First-principles data

Calculations on an ordered monolayer of the thiol C11H24OS (R-SH → RS* + H*, R = 11-hydroxyundecyl, H* on a surface anion) on pristine GaN(10-10) (2.43 molecules per square nanometre, with 2 in the computational cell) with rev-vdW-DF2 (remark: this kind of calculation missed its lab check; such tilts were far too large) yield an average angle between the molecular tails and the surface normal of 63 degrees. Calculations on a tungsten interstitial defect in monoclinic HfO2 (space group P21/c, No. 14) (lowest-energy structure taken separately for each charge) with DFT-HSE06 (remark: the spin is unsure; not checked against measurements) yield a P_min (q = 0), lowest principal value of the elastic dipole tensor Pij (P > 0 for expansion) of 5.6 eV, a middle principal value of the elastic dipole tensor Pij at q = 0 (positive = expands the crystal) of 14.7 eV and a largest principal value of the elastic dipole tensor in charge state 0 (positive for lattice expansion) of 24.2 eV. With r²SCAN ΔSCF, we obtain for an In atom (neighbours O at 2.08, 2.08, 2.11, 2.12 and 2.24 Å; nearest metal Ga at 2.91 Å; 2.49 Å from the defect) at an O vacancy (charge +2; the missing O was bonded to 2 In and 1 Ga; nearest metals Ga at 2.2 Å, In at 2.5 Å, Ga at 2.5 Å, In at 2.9 Å and In at 3.5 Å) in In-Ga-O in the amorphous phase (In:Ga at. ratio 1:2) (remark: not checked against measurements; a learned potential made the glass; without the cell's charged background, about 0.2 eV higher per unit of positive charge) an In 3d core-level binding energy shift relative to the In average in the defect-free film of -0.17 eV. With r²SCAN on HSE06 geometries, we obtain for hafnium substituting for aluminum neighboring silicon substituting for aluminum in 2H-AlN (q = -1, S = 1/2, approximate Cs symmetry) a combined contribution of all aluminum atoms to the net spin magnetisation of 0.19 electrons, a combined contribution of all hafnium atoms to the net spin magnetisation of 0.36 electrons, a combined contribution of all nitrogen atoms to the net spin magnetisation of 0.29 electrons and a combined contribution of all silicon atoms to the net spin magnetisation of 0.16 electrons. With HSE06 on r²SCAN geometries, we obtain for an O atom (bonded to 2 In and 2 Zn; 3.19 Å from the defect) at interstitial H (charge -1; as H on metal; nearest metals Zn at 1.6 Å, Ga at 1.8 Å, In at 3.1 Å, In at 3.3 Å and In at 3.3 Å) in amorphous In-Ga-Zn oxide (In:Ga:Zn = 3:1:1) (remark: such values missed their lab check; a learned potential made the glass; usually not the lowest form at this charge; the sign means little, as η is near 1) a ¹⁷O quadrupolar coupling constant C_Q of -3.30 MHz. Calculations on the reaction P=O + H2 → P(H)-OH of one molecule with one P=O bond in P-doped silica glass (PSG, atomic P/Si = 1/8, Si32P4O74 supercell) (at one 1.45 Å double bond between the attacked P (bonded to 4 O) and O (bonded to 1 P), selected for its low transition state) with r²SCAN+rVV10 (remark: the glass is a bond-switching model; other bonds change too; the highest of 2 saddles; a higher saddle may lie on the way) yield a zero-point vibrational energy (ZPVE) correction to the saddle-point energy relative to the free molecule and the gas-free glass of 0.18 eV. With DFT-r2SCAN, we obtain for layered hexagonal (held flat) ZnO with Co on 4.17% of the cation sites (stress-free, one quasi-random Zn46Co2O48 cell) (remark: not checked against measurements; a structure has almost no gap, so the k-mesh may be too coarse) an E − Ewz of 119.3 meV per formula unit. With LDA on r²SCAN+rVV10 geometries, we obtain for a slab model of the orthorhombic Pca21 Hf0.5Zr0.5O2 (101) surface (free-standing, 8 cation layers) (c as the polar axis, Hf layers alternating with Zr layers, each surface carrying 3 adsorbed HCl per 37 Å²) (remark: not checked against measurements) an E(parent bulk) − E(monoclinic P21/c bulk) of 43.3 meV per cation. With PBE0-D3(BJ) on r²SCAN+rVV10 geometries, we obtain for one H2 molecule in amorphous Zr2Al2O7 (remark: not checked against measurements; a learned potential made the glass; for the intact gas, which may also react with the glass; in some cells one of the path's saddles is unconfirmed, so the barrier may be too low, or a lower path may be missing, or the gas reacts beyond the saddle, or the gas only turns or shifts at the saddle) a permeation energy barrier ΔE_perm (top of the easiest pathway through the glass, with the free gas as zero), median value for 5 cells of 2.03 eV and an activation energy for diffusion, from the most stable site to the top of the easiest path through the glass (median of 5 cells) of 1.90 eV. Calculations on iodine substituting for carbon in 3C-SiC (space group F-43m, No. 216) (q = +1, n_def = 1 × 10²⁰ cm⁻³, no scattering by free carriers) with r²SCAN + T-matrix and Boltzmann transport (remark: this method missed its lab check on dopants that give free carriers; the defect's scattering is probably a little low; may not be converged in the phonon mesh) yield a κ_lat at 300 K with the defect modeled as a pure force-constant perturbation of 261 W m⁻¹ K⁻¹. Calculations on Bi at the Σ11 (332) symmetric tilt grain boundary about [1-10] in bcc Mo (1 solute atom per 0.93 nm²) with RPBE (remark: the same calculation in r2SCAN missed its lab check) yield a solute binding energy at the most stable site relative to a substitutional site in bulk Mo, negative if bound of -1.39 eV. With DFT-PBEsol, we obtain for Ge-for-Al substitution at the Σ5 (310)[001] symmetric tilt grain boundary in RhAl of CsCl type (1 solute atom per 0.84 nm²) (remark: not checked against measurements) a solute segregation energy to the energetically preferred site from a substitutional site in bulk RhAl (negative if bound) of -0.68 eV. With ωB97M-V/SMD//B3LYP-D4, we obtain for the aqueous cleavage of the Si-N bond of Si(CH3)3-NHSiH3 (a cluster model of SiCN) by HO2⁻ (keeping its O-O bond) (3 further explicit waters, etchant at 1 mol/L, direct path with no adduct) (remark: this method missed its lab check) a ΔGRC relative to isolated reactants (T = 25 °C) of 25.3 kJ/mol, a free energy of activation (ΔG‡) measured from the separate reactants for Si-N bond rupture accompanied by Si-O bond formation and hydrogen transfer at 25 °C of 81.7 kJ/mol and a ΔG(separated reactants → product complex) at 25 °C of -6.2 kJ/mol. With rev-vdW-DF2, we obtain for the reaction CH3CH(CH3)OH* → CH3C(CH3)OH* + H* on Ru(0001) precovered with 2.9 tmm per nm² (1.02 nm² cell, tmm: trimethylenemethane) a dTS(C-H), breaking bond of 1.58 Å, a rigid-slab imaginary frequency at the first-order saddle point, given as a positive number of 944 cm^-1, a net Bader charge of the adsorbate at the transition state of -0.14 e and a zero-point energy contribution to the forward activation barrier of -0.16 eV. With r²SCAN ΔSCF on r²SCAN+rVV10 geometries, we obtain for a C atom (bonded to 3 H and Si; one of 3 alike) of intact adsorbed SiMe3Cl on bare anatase-phase TiO2 (101) substrate (0.86 nm⁻² coverage) (remark: not checked against measurements; at best metastable, as a reacted form is lower) a C 1s binding energy minus that of C bonded to 3 H and one Si in Si(CH3)3Cl gas of -0.06 eV, an initial-state part of the C 1s shift relative to C bonded to 3 H and Si in gaseous SiMe3Cl of 0.81 eV and a final-state effect in the C 1s core-level binding energy shift with respect to C coordinated to 3 H and Si in gas-phase TMCS of -0.87 eV. With r²SCAN+rVV10, we obtain for polar orthorhombic (space group No. 29) Hf0.5Zr0.5O2 co-substituted with La (6.25% of cation sites) and Gd (6.25% of cation sites) plus compensating O-site vacancies (3.12% of O sites) (zero pressure, one Hf14Zr14La2Gd2O62 SQS) an ECN(Gd) of 6.7, an average first-shell bond length of Gd of 2.318 Å, an ECN(O) of 3.3 and an average first-shell bond length of O of 2.148 Å. With transition-state theory with Eckart tunneling on PBE0-D3(BJ)//ωB97X-D3(BJ), we obtain for the gas-phase abstraction Rh(MeCp)(chd) + NH2 → Rh(cyclo[C(CH2)CHCHCHCH])(chd) + NH3 (chd: 1,3-cyclohexadiene) (remark: not checked against measurements) a log10 of the high-pressure-limit rate constant (cm³ molecule⁻¹ s⁻¹) at 100 °C of -14.6, a log10 of the high-pressure-limit rate constant (cm³ molecule⁻¹ s⁻¹) at 200 °C of -14.5, a log10 of the high-pressure-limit rate constant (cm³ molecule⁻¹ s⁻¹) at 300 °C of -14.3 and a log10 of the high-pressure-limit rate constant (cm³ molecule⁻¹ s⁻¹) at 400 °C of -14.2. Calculations on SiMe3Cl adsorbed on α-cristobalite SiO2(101) with 4.9 NH2 per nm² (not dissociated, surface concentration 0.61E14 cm-2) with r²SCAN+rVV10 (remark: the surface is metastable, as it has a lower form) yield a Q_Bader(adsorbate), net of 0.00 e and a vacuum energy level shift on adsorption of 0.40 eV. With rev-vdW-DF2, we obtain for the splitting of surface-bound SiI3OCH3 into adsorbed SiI2OCH3 and one iodine adatom on the silicon-terminated (10-12) face of NbSi2 precovered with 11.7 oxygen atoms per square nanometer (lateral cell area: 1.53 nm²) (remark: the layer has a lower arrangement that the search missed; the surface itself rearranges; the layer rearranges into a higher form than its reference, and a lower one may exist; may include a further rebuilding of the surface) a dTS(Si-I), breaking bond of 2.63 Å, a rigid-slab imaginary frequency at the first-order saddle point, given as a positive number of 17 cm^-1, a net Bader charge of the adsorbate at the transition state of -0.17 e and a zero-point energy contribution to the forward activation barrier of -0.02 eV. With r²SCAN+rVV10//rev-vdW-DF2, we obtain for CHOH adsorbed on the (211) surface of iridium precovered with 1.6 hfac per nm² (1.82 nm² cell, hfac: hexafluoroacetylacetonate) (remark: the same calculation in rev-vdW-DF2 missed its lab check on clean surfaces; the clean surface's cell may differ in width) an adsorption energy relative to that on the clean surface (positive = destabilized) of -0.06 eV. With PBEsol with a finer k-mesh on r²SCAN+rVV10 geometries, we obtain for a shorted capacitor of monoclinic (P21/c) ZrO2 (001) between Ta-ended TaN(111) electrodes (8 cation planes thick, clamped to the polar phase's lattice, twofold axis a along the polar phase's long axis, rock-salt TaN strained to fit the film, abrupt single-domain model) (remark: the same calculation in HSE06 missed its lab check; a band edge may be pinned at the Fermi level) an electron barrier height averaged over both interfaces of 0.23 eV and a valence band offset to the electrode Fermi level, averaged over both interfaces of 3.42 eV. With binary-encounter-Bethe (BEB) theory on Hartree-Fock orbitals with an ωB97M-V threshold, we obtain for gaseous GeMe2F (name: fluorodimethylgermanium) (remark: this method missed its lab check) a maximum total electron-impact ionization cross section of 9.69 Å². With HSE06 on r²SCAN geometries, we obtain for an In atom (neighbours O at 2.13, 2.15, 2.18, 2.36 and 2.41 Å; H at 1.84 Å; nearest metal In at 3.00 Å; 1.84 Å from the defect) at an O vacancy holding one H (charge -1; as H on metal; the missing O was bonded to 3 In; nearest metals In at 1.8 Å, In at 2.2 Å, In at 2.2 Å, In at 2.9 Å and In at 3.6 Å) in amorphous In-Ga-Zn oxide (In:Ga:Zn = 10:1:1) (remark: such values missed their lab check, which had only other elements; a learned potential made the glass; it may ionize in a larger cell; metals trap two of the electrons, and in HSE06 such forms are almost never as stable as charge +1) a nuclear quadrupole interaction constant C_Q(¹¹⁵In) of 161 MHz and an EFG asymmetry parameter η of 0.28. With r²SCAN+rVV10, we obtain for the etch step (*Ge)2(*GeH)Ge(OH) + HF(g) + HF(g) → (*Ge)2(*GeH)GeF + HF(g) + H2O(g) (HF replacing OH, with a second HF as the proton's relay) on Ge(100)-2×1 with each dimer capped by one OH and one H and all OH aligned along one side of the row (Ge site (starting bonds O 1.80, Ge 2.44, Ge 2.45, Ge 2.52 Å) whose 1.80 Å bond is broken, cell area 1.28 nm²) (remark: this method missed its lab check on barriers) an E_act (adsorbed reactants → TS) of 0.62 eV, an E(TS) − E(separated reactants) of -1.08 eV, an E(TS) − E(adsorbed products) of 0.25 eV and an effective barrier (largest energy rise from an earlier to a later state along the pathway, including desorption) of 1.43 eV.